Computed values

AlCr3 [No. 225]; r²SCAN; average net Bader charge per Cr atom -0.14 e; average net Bader charge per Al atom 0.42 e
Eu2VO7C [No. 2]; r²SCAN; ρ × λ (worst axis) 195 ×10⁻¹⁶ Ω m²; spin polarization P of the electric current 100 %